Calculated properties

compound & space group & case & method & result \\
\hline
BaSn7S8 & R3 & (2-1-13) surface & r2SCAN+rVV10 & surface formation energy 0.44 J/m2 \\
Pd3CuZn5 & C2/m & - & r2SCAN, for the best-conducting or the mean polarisation & E_pl of the lowest plasmon mode (best-conducting or average polarization) 11.34 eV \\